First-principles data

Task: estimate the MACE-MPA-0 (machine-learned potential) result for tetragonal Al$_2$CuCoRu$_2$Ti$_2$ (P$\bar{4}$m2, no. 115) (ordered P$\bar{4}$m2 structure with 33% unlike-atom pairs).
Answer: relative energy vs. the P$\bar{4}$m2 ordering with 100% heteroatomic pairs -20.62 meV atom⁻¹